Simulation summary

N vacancy close to the GaN(11̄00)/SiO₂ interface, d = 1.8 Å from interface 2 into GaN, NN: 4 Ga
functional: r2SCAN meta-GGA
remark: one site in one model; the defect moves or rebonds away from this site; the same calculation in HSE06 missed its lab check
spacing of the (q/q−1) and (q+1/q) charge transition levels, U_eff = ε(q/q−1) − ε(q+1/q), at q = 0: -0.98 eV

low-density a-InGaZnO₄ (4.75 g/cm³) with interstitial O, where the defect of charge 0 is a peroxide species, first O coordinated to Ga at 1.89 Å and In at 2.15 Å, second to Zn at 2.05 Å and In at 2.22 Å
functional: HSE06 (relaxed in HSE06)
remark: a learned potential made the glass; not checked against measurements, and a related check on crystals missed; one site in one model; includes a lasting rearrangement of the glass; a lower form of another sort isn't counted
effective correlation energy U: -1.00 eV

interstitial H near the interface of amorphous Al2O3 on amorphous In3GaZn2O8, 0.5 Å into the amorphous In3GaZn2O8 from interface 1, bonded to 1 O at charge +1, bonded to 1 In + 1 Zn at charge -1
functional: r2SCAN meta-GGA
remark: one site in one model; its depth differs with its charge; the same calculation in HSE06 missed its lab check
spacing of the (q/q−1) and (q+1/q) charge transition levels, U_eff = ε(q/q−1) − ε(q+1/q), at q = 0: -3.44 eV

an interstitial O2 molecule in amorphous In-Ga-Zn oxide (In:Ga:Zn = 5:1:6), mean over sites beside voids
functional: DD-PBE0
remark: a learned potential made the glass; not checked against measurements, and a related check on crystals missed
effective correlation energy U: 0.43 eV